Simulation summary

With DFT (PBEsol), we obtain for the band of the symmetric C-H stretch of CH3 bonded to Si (3 modes per cell) at the reacting site after the step O-H* + SiMe3(NMe2) → O-SiMe3* + HNMe2 on hydroxylated monoclinic ZrO2(001) (bridging OH density 7.5 nm⁻²) (lateral cell size 1.1 nm²) (remark: such values missed their lab check in r2SCAN+rVV10; the product may have lower forms) an intensity-weighted harmonic frequency ΣI_iω_i/ΣI_i of 2942 cm^-1.
With ωB97M-V/SMD//B3LYP-D4, we obtain for the aqueous-phase hydrolysis of the In-N linkage by H3O⁺ in the In(NH2)2(NH3)-NHIn(NH2)2(NH3) cluster representing InN (hydrolysis reaction, 3 additional explicit waters, etchant concentration 1 mol/L) (remark: this method missed its lab check; includes the metal's uptake of water; the metal may hold too few waters; forms with a further bridge, which can be much lower, were left out) a reactant-complex free energy at 25 °C, referenced to the free reactants of -347.2 kJ/mol, a relative Gibbs free energy of the In–N cleavage TS at 25 °C (separated reactants = 0) of -269.3 kJ/mol and a ΔGPC relative to isolated reactants (T = 25 °C) of -304.0 kJ/mol.
With RPBE at r²SCAN's lattice, we obtain for the sodium–copper complex (Na_Zn–Cu_Zn) in ZnO (Cs geometry, charge q = -1) an average Na–O bond length over 4 bonds to the defect Na of 2.173 Å.
With r²SCAN ΔSCF, we obtain for a Zn atom (with a share of the trapped electrons; neighbours O at 1.99, 2.02 and 2.26 Å; nearest metal Ga at 2.41 Å; 2.09 Å from the defect) at an O vacancy (charge 0; the missing O was bonded to 2 Ga and 2 Zn; nearest metals Zn at 2.1 Å, Ga at 2.2 Å, Ga at 2.2 Å, Zn at 2.3 Å and Ga at 3.5 Å) in amorphous oxide of Ga and Zn in the atomic ratio 2:1 (remark: not checked against measurements; a learned potential made the glass) a Zn 2p core-level binding energy shift relative to the Zn average in the defect-free film of 0.03 eV.
With r2SCAN meta-GGA, we obtain for anatase TiO2 (I41/amd) with Zr on 1.56% of the Ti sites (4.6×10²⁰ cm⁻³) (periodic array of neutral dopants, at the undoped r2SCAN lattice, no spin-orbit coupling) (remark: not checked against measurements) a ratio of doped to pristine conduction band velocity where EF would lie with one electron per dopant, corrected for the array's zone folding of 1, a conduction-band unfolding weight at the nominal Fermi energy for one electron per impurity of 99 %, a relative Zr weight in conduction-band states at the one-electron-per-dopant filling level of 0.2 % and a wavefunction weight of the undoped conduction band on the replaced atom, at the nominal Fermi level for one electron per impurity atom of 1.5 %.
With HSE06 (relaxed in HSE06), we obtain for Cl on O's site in amorphous In-Ga-Zn oxide (In:Ga:Zn = 5:1:3) (at an O site originally bonded to Zn at 2.10 Å, In at 2.10 Å, In at 2.12 Å, In at 2.33 Å) (remark: a learned potential made the glass; not checked against measurements; one site in one model; includes a lasting rearrangement of the glass) a Fermi level, counted upwards from the conduction band minimum, at which the ion takes two electrons and parts into a neutral O vacancy and a distant ion (charge +1) of 0.91 eV.
Calculations on vanadium on the hafnium site in zircon-type HfSiO4 (lowest-energy configuration for each charge state) with HSE06 hybrid DFT (remark: the supercell may bias an open shell's anisotropy; not checked against measurements) yield a dE_f/dε_∥ ((001) biaxial strain, tension positive, charge state -1, EF = E_VBM) of 69 meV/%, a strain derivative of the defect formation energy for uniaxial stress along [100] (tensile strain positive), charge state -1, EF at the VBM, minimum over defect orientations of 12 meV/% and a max. dE_f/dε over orientations (uniaxial stress ∥ [100], tensile ε > 0, q = -1, EF = E_VBM) of 54 meV/%.
With rev-vdW-DF2, we obtain for the reaction 1/2 [RhCl(CO)2]2(g) + 1/3 NH3(g) → Rh(s) + 2 CO(g) + 1/6 N2(g) + HCl(g) (remark: this method missed its lab check, putting depositions too far uphill) a reaction energy without zero-point or thermal corrections of 1.94 eV, a ΔG_rxn (200 °C, each gas at 1 bar) of 0.19 eV, a ΔG_rxn (300 °C, each gas at 1 bar) of -0.12 eV and a ΔG_rxn (400 °C, each gas at 1 bar) of -0.44 eV.
With LAK ΔSCF on r²SCAN geometries, we obtain for an In atom (neighbours O at 2.11, 2.16, 2.17, 2.23, 2.39 and 2.41 Å; nearest metal Ga at 3.06 Å; 3.08 Å from the defect) at interstitial H (charge +1; as a hydroxyl; nearest metals Ga at 2.5 Å, In at 2.6 Å, In at 2.8 Å, In at 3.1 Å and In at 3.3 Å) in amorphous In-Ga-Zn-O (In:Ga:Zn = 3:2:1) (remark: not checked against measurements; a learned potential made the glass; without the cell's charged background, about 0.2 eV higher per unit of positive charge) an In 3d core-level binding energy shift relative to the In average in the defect-free film of 0.67 eV.
Calculations on vanadium on the silicon site neighboring fluorine on the carbon site in 4H-SiC (4H polytype, charge -1, spin 3/2, on the hexagonal site of Si and the quasi-cubic site of C, about Cs symmetry, nucleus: C with 3 Si at 1.84 to 1.85 Å and 1 V at 2.13 Å, 2.13 Å from the atom with the most spin, mean of 2 alike) with DD-PBE0 on HSE06 geometries yield an isotropic ¹³C hyperfine coupling constant of -8.36 MHz, a dipolar part of the ¹³C hyperfine interaction, (A∥ − A_iso)/2 of -0.38 MHz and an integrated spin magnetization in the atom's Voronoi volume of 0.008 electrons.
With r2SCAN meta-GGA, we obtain for the silicon–beryllium complex (Si_B–Be_B) in BN in F-43m (charge 0, Cs symmetry, atom: the defect's Si, with 4 N as neighbours) an on-site force constant along the stiffest axis (all other atoms fixed) of 53.6 eV/Å², an intermediate principal value of the onsite force-constant tensor Φii (all other atoms clamped) of 47.8 eV/Å² and a self-force constant along the softest principal axis with the rest of the lattice frozen of 45.4 eV/Å².
Calculations on the reaction HfNF3* → HfF3* + N* on Hf/N-terminated HfN(100) with RPBE//rev-vdW-DF2 (remark: the saddle has no imaginary mode on a rigid slab) yield a transition-state energy relative to the adsorbed reactant of 2.96 eV.
Calculations on the ligand transfer F* + HCl → Cl* + HF, which hands Cl to a top Ca atom (originally bonded to 7 F) on CaF2(111) facet (lateral cell area of 1.52 nm²) with r²SCAN+rVV10 yield a d(Cl–Ca) of the new bond in the product of 2.81 Å.
With r²SCAN on HSE06 geometries, we obtain for the oxygen–oxygen complex (O_P–O_P) in InP (charge +1, spin 1/2, about Cs symmetry, nucleus: P with 4 In at 2.56 to 2.57 Å, 6.65 Å from the atom with the most spin, mean of 2 alike) (remark: this charge is never the stable one; the isotropic part lacks core polarization) an isotropic ³¹P hyperfine coupling constant of 15.3 MHz and a ³¹P dipolar HFC A_dip (A∥ = A_iso + 2A_dip) of 4.03 MHz.
Calculations on CH3C(O)OOH + SiH3(NH2) → CH3COOH + SiH2(OH)(NH2) (in water) (in pure water, 1 M undissociated molecules, continuum solvation only) with DLPNO-CCSD(T)/CBS//B3LYP-D4 plus ωB97M-V/SMD solvation (remark: checked against only a few measurements) yield a ΔG of reaction (25 °C) of -451.5 kJ/mol.
Calculations on C_O-H complex near the a-HfO2/a-In3GaZn2O8 interface (depth in a-In3GaZn2O8 = 0.5 Å, relative to interface 1) with TASK (remark: one site in one model; a metastable level in HSE06; the glass itself may hold the carrier; the passivant doesn't stay bonded at the defect; includes a wider rearrangement of the stack; the same calculation in HSE06 missed its lab check) yield an ε(+5/+4) − E_VBM, a-In3GaZn2O8 of 1.98 eV and an ε(+4/+3) − E_VBM, a-In3GaZn2O8 of 0.79 eV.
Calculations on the tin–sulfur complex (Sn_Si–S_O) in alpha-quartz SiO2 in P3221 (charge +3, spin 1/2, about C1 symmetry, nucleus: O with 1 S at 1.55 Å and 1 Si at 1.74 Å, 1.55 Å from the atom with the most spin) with PBEsol on HSE06 geometries yield an a_iso(¹⁷O) of -9.04 MHz, an anisotropic ¹⁷O hyperfine coupling constant b (A∥ = a + 2b) of -26.5 MHz, a ¹⁷O quadrupole coupling constant of -7.91 MHz and an integrated spin magnetization in the atom's Voronoi volume of 0.151 electrons.
Calculations on the aqueous conversion of [Ce(C2H5O7P2)(OH)(H2O)4] (dodecahedral, singlet, ligand bound by 3 phosphoryl O, protonated at alcohol O and phosphoryl O) to [Ce(C2H5O7P2)(OH)(H2O)4] (dodecahedral, singlet, ligand bound by 1 alcohol O and 2 phosphoryl O, protonated at phosphoryl O ×2) (ligand, in any protonation state: 1-hydroxyethane-1,1-diphosphonate) with ωB97M-V/SMD//B3LYP-D4 with 12 explicit outer waters and a learned potential's vibrations (remark: not checked against measurements; unsure by about 10 kJ/mol) yield a standard Gibbs free energy change at 25 °C of 11.0 kJ/mol.
With HSE06 hybrid DFT, we obtain for an O vacancy holding one H (charge 0; as H on metal; the missing O was bonded to 3 In and 1 Ga; nearest metals Ga at 1.7 Å, In at 2.0 Å, In at 2.3 Å, In at 2.5 Å and Ga at 3.4 Å) in InGaZnO4 (amorphous) (remark: not checked against measurements; a learned potential made the glass) a relative energy referenced to the average of the two adjacent charge states (if positive, not stable at any Fermi level) of 1.47 eV.
With HSE06 ΔSCF on r²SCAN+rVV10 geometries, we obtain for a surface Hf atom (bonded to H and 6 O; 0.9 Å below the adsorbate-free surface's top heavy atom) beside intact adsorbed SiH(NMe2)3 on bare monoclinic-phase HfO2 (-111) substrate (adsorbed at a surface density of 0.76 × 10¹⁴ per cm²) (remark: its lab check passed, but had no case like this; its calibration, in a metal, may not carry over; less sure for a transition metal in a compound) a binding energy Eb of the hafnium 4f7/2 level with respect to the vacuum level of the surface without adsorbates (calibrated to one measured line) of 21.21 eV.
With harmonic transition-state theory on RPBE//rev-vdW-DF2, we obtain for NiCl2* → NiCl* + Cl* on Al-precovered Al/Ni-terminated NiAl(110) (12.8 Al/nm²) (simulation cell of 0.94 nm² in the surface plane) (remark: it may split as it lands) a base-10 logarithm of the forward reaction rate constant in s⁻¹ at 200 °C of 5.5, a base-10 logarithm of the forward reaction rate constant in s⁻¹ at 300 °C of 6.7 and a base-10 logarithm of the forward reaction rate constant in s⁻¹ at 400 °C of 7.6.
With rev-vdW-DF2, we obtain for H loss from SiH3Cl* to give SiH2Cl* and H* on the Si-terminated (10-12) facet of TaSi2 already carrying 7.9 Br adatoms per nm² (simulation cell of 1.53 nm² in the surface plane) (remark: this method missed its lab check on clean surfaces' barriers; the layer has a lower arrangement that the search missed; the surface itself rearranges; may include a further rebuilding of the surface) a transition-state energy relative to the gas-phase reactant of 0.82 eV.
With PBEsol (partly with r²SCAN force constants) + T-matrix and Boltzmann transport, we obtain for B on In's site in bixbyite In2O3 in Ia-3 (C2-symmetric In site, charge +3, 1 unpaired electron, B relaxed off the site, no free-carrier scattering, 1e20 defects/cm³) (remark: the same calculation in r2SCAN missed its lab check on dopants that give free carriers; the defect's scattering is probably a little low; leaves out scattering by the defect's spin or reorientation; rough, as an atom is too loosely held to be harmonic) a defect contribution to the mean phonon scattering rate at 0.5 THz of 0.25 ns⁻¹, a defect contribution to the mean phonon scattering rate at 1 THz of 4.3 ns⁻¹, a defect contribution to the mean phonon scattering rate at 1.5 THz of 39 ns⁻¹, a defect contribution to the mean phonon scattering rate at 2 THz of 100 ns⁻¹, a defect contribution to the mean phonon scattering rate at 3 THz of 150 ns⁻¹ and a defect contribution to the mean phonon scattering rate at 4 THz of 140 ns⁻¹.
With r2SCAN meta-GGA, we obtain for an In atom (with a share of the trapped electrons; neighbours O at 2.10, 2.12 and 2.15 Å; nearest metal In at 2.72 Å; 2.02 Å from the defect) at an O vacancy (charge 0; the missing O was bonded to 3 In; nearest metals In at 1.8 Å, In at 2.0 Å, In at 2.5 Å, Zn at 3.4 Å and Ga at 3.5 Å) in amorphous In-Ga-Zn oxide (In:Ga:Zn = 2:3:1) (remark: such values missed their lab check, which had only other elements; a learned potential made the glass) a C_Q (e²qQ/h) of ¹¹⁵In of -292 MHz and an EFG asymmetry parameter η of 0.76.